Simulation summary

Compound & Symmetry & Method & Remark & Highest optical phonon frequency at Γ [cm-1] \\
\hline
tetragonal Ga1 S4 Sb1 Sn1 & I-4m2 & PET-MAD-S 1.6 (machine-learned potential) & without LO-TO splitting & 241 \\
RuCoSi2 & P4/mmm & MACE-MPA-0 (machine-learned potential) & without LO-TO splitting & 391 \\